Computed values

Within LAK + Boltzmann transport with a constant mean free path, InAg2Sc (space group Fm-3m) (relaxed using the r2SCAN functional) (remark: not checked against measurements) is found to have an orbital contribution to the transverse MR ratio (3-axis avg., B·λ = 100 T·nm) of 1.5 %, an orbital contribution to the transverse MR ratio (3-axis avg., B·λ = 1000 T·nm) of 51 %, an orbital LMR at B × MFP = 100 T nm (mean of three axes) of 0.95 % and an orbital LMR at B × MFP = 1000 T nm (mean of three axes) of 14 %.

An O atom (bonded to 1 Ga and 2 Zn; 3.50 Å from the defect) at an O vacancy (charge +2; the missing O was bonded to 1 Ga and 3 Zn; nearest metals Ga at 2.1 Å, Zn at 2.2 Å, Zn at 2.2 Å, Zn at 2.2 Å and Ga at 3.0 Å) in a-GaZnO (Ga:Zn = 1:1) was studied in HSE06 on r2SCAN geometries (remark: such values missed their lab check; a learned potential made the glass; includes a lasting rearrangement of the glass; the sign means little, as η is near 1), where its ¹⁷O QCC (C_Q) equals 5.66 MHz.

Within binary-encounter-Bethe (BEB) theory on Hartree-Fock orbitals with an ωB97M-V threshold, gaseous InMeCl2 (name: dichloro(methyl)indium) (remark: not checked against measurements) is found to have a total cross section for ionization by electron impact at 100 eV of 12.3 Å², a total cross section for ionization by electron impact at 200 eV of 9.85 Å², a total cross section for ionization by electron impact at 500 eV of 5.88 Å² and a total cross section for ionization by electron impact at 1000 eV of 3.60 Å².

Li migration by the vacancy mechanism in Al3Sc (space group Pm-3m) (on Al's site, paired with a vacancy of Al) was studied in r²SCAN (remark: not checked against measurements), where its solute–vacancy binding enthalpy at 0 K (positive when the pair is bound) equals -0.10 eV.

Within r2SCAN + Landauer transport, interstitial F at the (101) twin boundary in C54 TiSi2 (1.24 solute atoms per nm², with a the shortest axis and c the longest) (remark: this method missed its lab check on pure metals' clean boundaries; may not be converged) is found to have a RA_doped − RA_clean of 0.125 fΩ m², an ASR (area-specific resistance) of 1.11 fΩ m², a mean electron reflection probability of 41.6 % and a Landauer conductance per unit area of 0.3756 ×10¹⁵ S/m².

Within ωB97M-V//ωB97X-D3(BJ), gaseous Ru(dmbd)(CO) (name: carbonyl(2,3-dimethylbutadiene)ruthenium) is found to have a ΔE_relax (cation, neutral geometry → cation geometry) of -0.70 eV and a ΔE_relax (anion, neutral geometry → anion geometry) of -0.25 eV.

The reaction OH* → O* + H* (ligand's decomposition on a metal; following H2O → OH* + H) on clean (111) surface of Ir (surface supercell of 1.02 nm²) was studied in rev-vdW-DF2//r2SCAN+rVV10, where its activation energy barrier (Ea) equals 0.92 eV and its Ea,rev equals 1.14 eV.

Within r²SCAN, vacancy-trapped boron in ruthenium (space group P6_3/mmc) (boron with 8 Ru in its first coordination shell) is found to have a shortest boron-ruthenium distance of 2.20 Å and a d(B–V_Ru) with the vacancy at the nearest ideal Ru site of 0.64 Å.

The reaction HfCp(NMe2)3 → Hf(C5H5)(NMe2)2* + NMe2* (HfCp(NMe2)3 = (cyclopentadienyl)tris(dimethylamido)hafnium) on bare W(110) (1.13 nm² cell, gas at 10 Pa) was studied in transition-state theory on r2SCAN+rVV10 (remark: this method missed its lab check on sticking probabilities; crowded by its periodic images; the adsorbed molecule has a nearly broken bond; the product can fall back, so it assumes a further step that takes 1 s; with estimated vibrations), where its log10 of the site-normalised net rate (s⁻¹) at 150 °C, parallel reactions not considered equals -4.3, its log10 of the site-normalised net rate (s⁻¹) at 250 °C, parallel reactions not considered equals -1.8, its log10 of the site-normalised net rate (s⁻¹) at 350 °C, parallel reactions not considered equals -1.6 and its log10 of the site-normalised net rate (s⁻¹) at 450 °C, parallel reactions not considered equals -1.7.

Within GGA-PBEsol, the hcp Ru(0001) / 7.3 F atoms per nm² / CsCl-type NiAl(110) junction (stack given from the bottom up, 13/7 in-plane cell matching, maximum strain 1.1%, parallel close-packed rows) (remark: the same calculation in r2SCAN missed its lab check; an idealized interface; the parted faces rebuild; a lower structure may exist) is found to have a work of separation at the weakest cut of 2.21 J/m^2.

Within transition-state theory on rev-vdW-DF2//r2SCAN+rVV10, butanethiol adsorbed on a-Si3N4 with 4.3 F/nm² and 4.3 NH/nm² (supercell area of 1.16 nm²) (remark: not checked against measurements; one patch of a glass that a learned potential made; the slab has a lower form) is found to have an Ea(molecular desorption, 250 °C) in the Arrhenius rate law of 0.53 eV, a log10 of the rate coefficient for molecular desorption in s⁻¹ at 150 °C of 10.4, a log10 of the rate coefficient for molecular desorption in s⁻¹ at 250 °C of 11.6, a log10 of the rate coefficient for molecular desorption in s⁻¹ at 350 °C of 12.4 and a log10 of the rate coefficient for molecular desorption in s⁻¹ at 450 °C of 13.0.

CrB-type AlHf (space group Cmcm) was studied in TASK (remark: not checked against measurements), where its Sharvin conductance per unit area through the (001) plane equals 0.432 ×10¹⁵ S/m², its Sharvin conductance per unit area through the (100) plane equals 0.828 ×10¹⁵ S/m², its Sharvin conductance per unit area through the (010) plane equals 0.407 ×10¹⁵ S/m², its Sharvin conductance per unit area through the (110) plane equals 0.810 ×10¹⁵ S/m², its Sharvin conductance per unit area through the (101) plane equals 0.742 ×10¹⁵ S/m² and its Sharvin conductance per unit area through the (011) plane equals 0.428 ×10¹⁵ S/m².

the Si_Ni substitution at the CSL Σ9 (221)[1-10] symmetric tilt boundary in NiAl (CsCl structure) (1 solute atom per 0.74 nm²) was studied in r²SCAN (remark: not checked against measurements), where its energy change on moving the solute from a substitutional site in bulk NiAl to the most stable segregation site equals -1.77 eV.

Within HSE06-D3(BJ)//r2SCAN+rVV10, the reaction GeH3* → GeH* + H2(g) (elimination from an adsorbed fragment; the group's H leaves with one of its own H atoms) at the two atoms of one dimer (Ge-GeH3 and Ge-H) on otherwise H-saturated Si(001)(2×1) (surface supercell of 2.36 nm²) (remark: not checked against measurements; a lower path may exist) is found to have an activation energy barrier (Ea) of 1.92 eV and a reverse activation energy from the adsorbed products of 0.58 eV.

A phosphorus-on-gallium substitution (P_Ga) in α-gallium(III) oxide (space group R-3c) (+2 charge state, 1 × 10²⁰ defects per cm³, at 300 K within the relaxation time approximation, excluding scattering by free carriers) was studied in HSE06 (partly with r2SCAN force constants) + T-matrix and Boltzmann transport (remark: the same calculation in r2SCAN missed its lab check on dopants that give free carriers; the defect's scattering is probably a little low), where its phonon frequency at 50% cumulative lattice thermal conductivity equals 2.5 THz and its cutoff phonon mean free path for 50% accumulation of κ_lat equals 60 nm.

Within HSE06-D3(BJ)//r2SCAN+rVV10, the reaction BCl3(g) + H* → BCl2* + HCl(g) (exchange with a surface group; the two bonds swap partners) at a surface Si atom on H-passivated Si(111) (simulation cell of area 1.15 nm²) (remark: its k-points omit Γ, so the gap may be too wide) is found to have a slab ε_LUMO referenced to the vacuum level (after the step, any evolved gas removed) of -3.68 eV.

Within HSE, interstitial O in α-quartz SiO2 (space group P3221) (net spin 1 μB at charge -1 and 0 μB at charge -2, in a metastable form at charge -1) (remark: such barriers missed their lab check, and real ones can be far lower) is found to have a classical electron capture barrier at charge -1 from the configuration coordinate diagram of 0.15 eV, a Marcus barrier for electron capture in charge state -1 of 0.20 eV and a Marcus-theory energy barrier to hole capture, initial charge -2 of 0.69 eV.

Within ωB97M-V//r2SCAN+rVV10, the etch step HBr(g) → Br (on 1 Zr) + H (on 1 O) (HBr splitting its H-Br bond, starting over Zr and O) on unmodified (-111) face of monoclinic-phase ZrO2 (cell area 1.33 nm²) (remark: not checked against measurements) is found to have a reaction energy ΔEr from the isolated reactants to the product of -2.22 eV.

gaseous TaF2(NH2) (name: amidodifluorotantalum) was studied in r2SCAN-D4//ωB97X-D3(BJ), where its electronic energy of the triplet state with respect to the singlet state equals 0.12 eV.

Within r2SCAN-D4//ωB97X-D3(BJ), the gas-phase dissociative ionization e⁻ + NiI2 → NiI⁺ + I + 2 e⁻ (remark: not checked against measurements; includes a large, rough spin-orbit shift; a ground state's spin is unsure) is found to have a thermodynamic threshold energy at 0 K of 11.13 eV.

SiH4/TiN(100), clean surface (coverage 0.86 × 10¹⁴ cm⁻², molecular state) was studied in r2SCAN+rVV10, where its sum of the net atomic Bader charges over the adsorbate equals 0.10 e and its ΔΦ equals 0.37 eV.

Within transition-state theory with Eckart tunneling on PW6B95-D3(BJ)//ωB97X-D3(BJ), the protonolysis reaction SiH2Cl2(g) + CH3OH(g) → SiH2ClOCH3(g) + HCl(g) (remark: the same calculation in ωB97M-V missed its lab check on rates; part of the path wasn't followed, so the barrier may be higher) is found to have a log10 k_HPL at 100 °C (k in cm³/molecule/s) of -20.0, a log10 k_HPL at 200 °C (k in cm³/molecule/s) of -18.8, a log10 k_HPL at 300 °C (k in cm³/molecule/s) of -17.9 and a log10 k_HPL at 400 °C (k in cm³/molecule/s) of -17.3.

Within CCSD(T)//ωB97X-D3(BJ), the gas-phase dissociative ionization e⁻ + PH2(CF3) → PH(CF3) + H⁺ + 2 e⁻ (remark: not checked against measurements) is found to have a thermodynamic threshold energy at 0 K of 17.10 eV.

an Ag adatom on a free-standing 1H-MoS2 monolayer with a single top-side S vacancy, biaxially stretched by 4% (transition state for permeation through the layer) was studied in r2SCAN+rVV10, where its out-of-plane position relative to the sheet center plane equals -1.70 Å, its net Bader charge of Ag equals 0.33 e, its Hirshfeld magnetic moment of Ag equals 0.01 Bohr magnetons, its N↑ − N↓ equals 1 Bohr magnetons, its distance of closest approach between Ag and S atoms equals 2.28 Å and its distance of closest approach between Ag and Mo atoms equals 2.72 Å.

the aqueous conversion of [CdF3(H2O)2]⁻ (distorted trigonal bipyramidal, singlet) to [CdF3(H2O)4]⁻ (pentagonal bipyramidal, singlet) (balanced with H2O(l)) was studied in LC-ωPBE-D3(BJ)/SMD//B3LYP-D4 with no outer waters (remark: not checked against measurements), where its ΔG⦵ at 25 °C equals 24.1 kJ/mol.

Within rev-vdW-DF2, outward hopping of H atoms at the NiSi(010) surface with Ni/Si termination (axes b < a < c, 1.7 H atoms/nm², from its most stable site up to 2.15 Å deep to that on the surface) (remark: not checked against measurements) is found to have an overall ΔE‡ (no ZPE correction) of 0.15 eV, a ΔZPE‡ of -0.06 eV and a ν0(300 °C) of 1e+13 s⁻¹.

Within transition-state theory with Eckart tunneling on r2SCAN-D4//ωB97X-D3(BJ), the protolytic cleavage of a ligand from MoF6 by CH3CH(CH3)OH yielding Mo(CH3CH(CH3)O)F5 and HF in the gas phase (remark: the same calculation in ωB97M-V missed its lab check on rates) is found to have a log10 k_HPL at 100 °C (k in cm³/molecule/s) of -19.3, a log10 k_HPL at 200 °C (k in cm³/molecule/s) of -18.5, a log10 k_HPL at 300 °C (k in cm³/molecule/s) of -17.9 and a log10 k_HPL at 400 °C (k in cm³/molecule/s) of -17.5.

an isolated pair of neutral Se and Hf atoms (lowest electronic state found, classical scattering by the repulsive part of the potential, Se striking Hf at rest, by laboratory energy) was studied in scalar-relativistic r2SCAN (remark: not checked against measurements), where its nuclear stopping cross-section Sn(E) at E = 144 eV equals 293 eV Å², its nuclear stopping cross-section Sn(E) at E = 433 eV equals 559 eV Å², its nuclear stopping cross-section Sn(E) at E = 1442 eV equals 1050 eV Å² and its nuclear stopping cross-section Sn(E) at E = 4327 eV equals 1760 eV Å².

Within GGA-PBEsol, site-exchange disorder in purple plague (space group Fm-3m) (chemical long-range order 0.74 on a scale from 0 for random to 1 for ordered) is found to have a typical Au–Au NN distance of 2.81 Å, a typical separation of Au from its nearest Al neighbour of 2.55 Å and a typical Al–Al NN distance of 2.71 Å.

the gas-phase ion-pair formation e⁻ + MgCl(SMe) → MgCl⁺ + SMe⁻ + e⁻ was studied in PBE0-D3(BJ)//ωB97X-D3(BJ) (remark: not checked against measurements), where its thermodynamic threshold energy at 0 K equals 9.17 eV.

Within r²SCAN, monoclinic (P21/c) ZrO2 with In on 6.25% of the cation sites and compensating vacancies on 1.56% of the O sites (clamped to the polar phase's (001) plane at +2% biaxial strain, in its own lowest orientation, one quasi-random Zr30In2O63 cell) (remark: not checked against measurements) is found to have an average low-frequency dielectric constant at constant strain of 19.7, an εr,⊥ (static, clamped), long axis and twofold axis in the film's plane of 22.2, a mean electronic dielectric constant of 4.78, a lowest principal clamped static permittivity ε^S of 16.6, an intermediate principal static κ at fixed strain of 20.4 and a highest principal static relative permittivity at constant strain of 22.2.

an isolated neutral Zn–Bi atom pair (lowest-lying state found, rV(r)/(Z_1Z_2) in atomic units) was studied in scalar-relativistic r2SCAN (remark: not checked against measurements; lacks spin-orbit coupling, which matters here), where its Coulomb screening function at an internuclear distance of 1.8 Å equals 0.000301, its Coulomb screening function at an internuclear distance of 2 Å equals 0.000127, its Coulomb screening function at an internuclear distance of 2.2 Å equals 4.67e-05, its Coulomb screening function at an internuclear distance of 2.4 Å equals 8.05e-06, its Coulomb screening function at an internuclear distance of 2.6 Å equals -1.67e-05 and its Coulomb screening function at an internuclear distance of 2.8 Å equals -2.54e-05.